Simulation summary

| formula | space group | case | method | result |
|---|---|---|---|---|
| CoAl3 | Cmcm | neutral Co vacancy, 24-atom cell | r2SCAN meta-GGA | density of electronic states g(E) within roughly 0.4 eV on either side of the Fermi level 0.305 states/eV per atom |
| IrPt5Pd4Si5 | C2 | distant dopant pair | GGA-PBEsol | density of electronic states g(E) within roughly 0.4 eV on either side of the Fermi level 0.323 states/eV per atom |
| Rb2MoBr5I | I4mm | neutral vacant Mo site (VMo), 36-atom host supercell | GGA-PBEsol | density of electronic states g(E) within roughly 0.4 eV on either side of the Fermi level 0.352 states/eV per atom; DOS spin polarization near E_F 90.82 %; net spin magnetisation per cell 6 Bohr magnetons; maximum local spin moment 1.555 Bohr magnetons |
| MgZn3Ga2 | Immm | - | r2SCAN+rVV10 | density of electronic states g(E) within roughly 0.4 eV on either side of the Fermi level 0.257 states/eV per atom |
| IrInO4 | P21/c | - | r2SCAN meta-GGA | density of electronic states g(E) within roughly 0.4 eV on either side of the Fermi level 0.510 states/eV per atom |
| Nb5In | P4/mmm | - | GGA-PBEsol | density of electronic states g(E) within roughly 0.4 eV on either side of the Fermi level 0.827 states/eV per atom |
| La5SnTe4 | I4/m | Y substituting for La (next to 1 Sn and 5 Te), 1 in 15 | r2SCAN meta-GGA | density of electronic states g(E) within roughly 0.4 eV on either side of the Fermi level 0.549 states/eV per atom |
| Mg4LaZn | Pmma | - | OFR2 | density of electronic states g(E) within roughly 0.4 eV on either side of the Fermi level 0.552 states/eV per atom |